Computed values

amorphous HfO2 with 6.7 F per nm², C atom (bonded to 2 H, C and Al; C-C 1.54 Å, C-Al 2.01 Å) of intact adsorbed AlEt3, coverage 0.84 per nm²
functional: r2SCAN ΔSCF on r2SCAN+rVV10 geometries
remark: its lab check passed, but had no case like this; one small patch, and a learned potential made the glass; the surface is metastable, as it has a lower form
BE(C 1s) relative to E_vac of the surface prior to adsorption (single-line experimental calibration): 288.85 eV